Calculated properties

Formula, Symmetry, Functional, Result
europium cadmium arsenide (Eu2CdAs2), No. 36, r2SCAN+rVV10, zz component of the Cd electric-field-gradient tensor in its principal axis system 5.30 ×10²¹ V/m²; (V_xx − V_yy)/V_zz at the Cd site 0.62
CsRbMgF4, I4mm, r²SCAN, zz component of the Cs electric-field-gradient tensor in its principal axis system 1.36 ×10²¹ V/m²; (V_xx − V_yy)/V_zz at the Cs site 0.00; size of the Cs NMR quadrupolar coupling C_Q 0.113 MHz; highest ν_NQR(Cs) 0.024 MHz; zz component of the Rb electric-field-gradient tensor in its principal axis system 2.41 ×10²¹ V/m²; (V_xx − V_yy)/V_zz at the Rb site 0.00
TaPdP2, Pnma, r²SCAN, zz component of the Ta electric-field-gradient tensor in its principal axis system 5.39 ×10²¹ V/m²; (V_xx − V_yy)/V_zz at the Ta site 0.59; size of the Ta NMR quadrupolar coupling C_Q 413 MHz; highest ν_NQR(Ta) 85.3 MHz
LaTa2Co9 intermetallic, No. 166, r²SCAN, zz component of the La electric-field-gradient tensor in its principal axis system -4.91 ×10²¹ V/m²; (V_xx − V_yy)/V_zz at the La site 0.00; size of the La NMR quadrupolar coupling C_Q 24.5 MHz; highest ν_NQR(La) 5.24 MHz; zz component of the Ta electric-field-gradient tensor in its principal axis system 13.1 ×10²¹ V/m²; (V_xx − V_yy)/V_zz at the Ta site 0.00